Compound & Space group & Case & Theory & Workfunction [eV] \\
\hline
tetragonal Y4Se7 & P-42m & (201) surface plane & r²SCAN+rVV10 & 3.6 \\
orthorhombic NbRuB & Pmma & (101) surface plane & r2SCAN meta-GGA & 3.9 \\
AuCu3-type ScIn3 & - & (211) surface plane & r2SCAN meta-GGA & 4.0 \\
pyrite-type nickel diphosphide & - & (100) surface plane, NM calculation & r2SCAN meta-GGA & 5.0 \\
monoclinic Zr2NiAs & P2_1/m & (10-1) surface plane, NM calculation & r²SCAN+rVV10 & 3.2 \\
hexagonal NaAg3Ga2 & P6/mmm & (30-31) surface plane & r2SCAN meta-GGA & 3.9 \\
sudburyite (palladium antimonide) & - & (20-21) surface plane & r2SCAN meta-GGA & 4.6 \\
tetragonal Nb2Co & I4/mcm & (101) surface plane, NM calculation & r2SCAN meta-GGA & 4.1 \\